Within DFT (r2SCAN), LaZnIn (P63/mmc) is found to have a crystallographic density Dx of 6.78 g cm⁻³, an E_coh per atom of 3.16 eV/atom and a total density of states (TDOS) at EF of 0.36 per eV per atom.
Within DFT (r2SCAN), Fe2Ni3Pd3 (R-3m) is found to have a net magnetization of 1.23 μB per atom.
LiBaBr3 (P63/m) was studied in HSEsol, where its net magnetization equals 0.00 μB per atom.
Within hybrid DFT (HSE06), SrIn2Se4 (Cccm) is found to have a calculated direct band gap of 2.73 eV.
BiTaO4 (Cmc21) was studied in DFT (r2SCAN), where its formation energy equals -2.41 eV/atom.
La5Cu2O10 (I4/mmm) was studied in DFT-PBE, where its formation energy equals -2.62 eV/atom.
Within r²SCAN+U, LiFeCrF6 (P42nm) is found to have a crystallographic density Dx of 3.80 g cm⁻³ and an energy relative to the most stable decomposition products of -16 meV/atom.
Al2Te3 (dialuminum tritelluride) (Cc) was studied in r²SCAN+rVV10, where its net magnetization equals 0.00 μB per atom.
Mg2Mn2Ta2O9 (P-3c1) was studied in r²SCAN+U, where its cell volume per atom equals 11.3 A^3/atom.
Within DFT (r2SCAN), La5Pb3 (P63/mcm) is found to have a crystallographic density Dx of 7.68 g cm⁻³, an energy relative to the most stable decomposition products of -7 meV/atom, an E_coh per atom of 4.26 eV/atom and a total density of states (TDOS) at EF of 0.51 per eV per atom.
Within r²SCAN+U, Cr2VMoO8 (P1) is found to have a formation energy of -2.21 eV/atom.
Ta9C8O2 (R-3m) was studied in r²SCAN+rVV10, where its formation energy equals -1.02 eV/atom.
Cs3PdBr (Cmcm) was studied in optB86b-vdW, where its formation energy equals -0.68 eV/atom.
Tl2BaGeTe4 (I-42m) was studied in r²SCAN+rVV10, where its crystallographic density Dx equals 6.84 g cm⁻³ and its E_coh per atom equals 3.32 eV/atom.
Mg3NiS4 (Pm-3m) was studied in r²SCANh, where its maximum magnetic moment on an individual atom equals 1.51 μB, its magnetic polarization J equals 0.00 T and its E(lowest non-FM order) − E(FM) equals -213 meV per magnetic atom.
RbVF3 (R-3m) was studied in r²SCAN+U, where its maximum magnetic moment on an individual atom equals 2.27 μB, its magnetic polarization J equals 0.00 T and its E(lowest non-FM order) − E(FM) equals -80 meV per magnetic atom.